Computed values

We ran r²SCAN on AgAuF3 [Pmmn] and found that its Au-site μ_spin magnitude (incl. SOC) is 0.21 Bohr magnetons.
We ran r²SCAN on TiFeCo₂Ir₂Al₂ [P4̄m2] and found that its Ti-site μ_spin magnitude (incl. SOC) is 0.17 Bohr magnetons, its Fe-site μ_spin magnitude (incl. SOC) is 3.20 Bohr magnetons, its Co-site μ_spin magnitude (incl. SOC) is 1.52 Bohr magnetons, its Ir-site μ_spin magnitude (incl. SOC) is 0.23 Bohr magnetons and its total spin moment (SOC included) is 6.00 μB per formula unit.
We ran r²SCAN on CaScPu2O8 [Pmmn] and found that its O-site μ_spin magnitude (incl. SOC) is 0.09 Bohr magnetons and its total spin moment (SOC included) is 4.73 μB per formula unit.
We ran r2SCAN+rVV10 on Cs₃Y₃PuSe₈ [R3̄m] and found that its Pu-site μ_spin magnitude (incl. SOC) is 3.97 Bohr magnetons.